WP (space group P63/mmc) by r2SCAN meta-GGA => ab-plane ρ × λ 13.48 10⁻¹⁶ Ω m², out-of-plane (c-axis) ρλ product 7.141 10⁻¹⁶ Ω m²
body-centered tetragonal indium metal by r2SCAN meta-GGA => ab-plane ρ × λ 6.764 10⁻¹⁶ Ω m², out-of-plane (c-axis) ρλ product 7.921 10⁻¹⁶ Ω m²
tetragonal lanthanum carbide, biaxially strained by +2% in the (001) plane, cell otherwise fixed by r2SCAN meta-GGA => ab-plane ρ × λ 15.58 10⁻¹⁶ Ω m², out-of-plane (c-axis) ρλ product 9.469 10⁻¹⁶ Ω m²
Ti (space group Fm-3m), +1.6% biaxial strain in the (111) plane, other dimensions held by r2SCAN meta-GGA => ab-plane ρ × λ 6.144 10⁻¹⁶ Ω m², out-of-plane (c-axis) ρλ product 6.349 10⁻¹⁶ Ω m², strain energy per atom 7.338 meV per atom, mean in-plane stress σ∥ (positive = tensile) 4.035 GPa
NiCu₃ (space group P-6m2) by r2SCAN meta-GGA => ab-plane ρ × λ 6.126 10⁻¹⁶ Ω m², out-of-plane (c-axis) ρλ product 11.14 10⁻¹⁶ Ω m²
delta′-niobium(III) nitride (space group P6₃/mmc), ε_biax = -1% in the (0001) plane by r2SCAN meta-GGA => ab-plane ρ × λ 30.12 10⁻¹⁶ Ω m², out-of-plane (c-axis) ρλ product 20.92 10⁻¹⁶ Ω m², strain energy per atom 5.222 meV per atom, mean in-plane stress σ∥ (positive = tensile) -7.956 GPa
niccolite (nickel monoarsenide) by GGA-PBEsol => ab-plane ρ × λ 8.348 10⁻¹⁶ Ω m², out-of-plane (c-axis) ρλ product 7.710 10⁻¹⁶ Ω m²
fcc Ir (space group Fm-3m), -1.5% biaxial strain in the (001) plane by WC => ab-plane ρ × λ 3.711 10⁻¹⁶ Ω m², out-of-plane (c-axis) ρλ product 3.421 10⁻¹⁶ Ω m²
MoSb (space group P-6m2) by r2SCAN meta-GGA => ab-plane ρ × λ 15.92 10⁻¹⁶ Ω m², out-of-plane (c-axis) ρλ product 14.49 10⁻¹⁶ Ω m²
9R Li (space group R-3m) by r2SCAN meta-GGA => ab-plane ρ × λ 9.643 10⁻¹⁶ Ω m², out-of-plane (c-axis) ρλ product 9.906 10⁻¹⁶ Ω m²
NiAs-type ScTe (space group P63/mmc), -2.4% uniaxial strain along [0001] by GGA-PBEsol => ab-plane ρ × λ 25.03 10⁻¹⁶ Ω m², out-of-plane (c-axis) ρλ product 12.51 10⁻¹⁶ Ω m², strain energy per atom 2.291 meV per atom, σ_uniaxial (tensile > 0) -1.171 GPa
Hf₂CuAl (space group P4/mmm), at the lattice parameters of Ti₂CuAl by GGA-PBEsol => ab-plane ρ × λ 9.791 10⁻¹⁶ Ω m², Hill-averaged Poisson ratio 0.311, vL (polycrystal) 5.218 km/s, polycrystalline transverse sound velocity 2.735 km/s, Debye characteristic temperature from elastic data 371.6 K
WC-type molybdenum monophosphide, P = 8 GPa by r2SCAN meta-GGA => ab-plane ρ × λ 12.74 10⁻¹⁶ Ω m², out-of-plane (c-axis) ρλ product 9.014 10⁻¹⁶ Ω m²
fluorite-type AuGa₂, uniaxial [001] strain of +3% by GGA-PBEsol => ab-plane ρ × λ 10.71 10⁻¹⁶ Ω m², out-of-plane (c-axis) ρλ product 9.293 10⁻¹⁶ Ω m², strain energy per atom 2.455 meV per atom, σ_uniaxial (tensile > 0) 1.419 GPa
WTaN₂ (space group P3m1), at the lattice parameters of WMoN₂ by r2SCAN meta-GGA => ab-plane ρ × λ 9.028 10⁻¹⁶ Ω m², out-of-plane (c-axis) ρλ product 13.17 10⁻¹⁶ Ω m²
Pt (platinum), ε_biax = +1.5% in the (001) plane by DFT-LDA => ab-plane ρ × λ 3.524 10⁻¹⁶ Ω m², out-of-plane (c-axis) ρλ product 3.423 10⁻¹⁶ Ω m²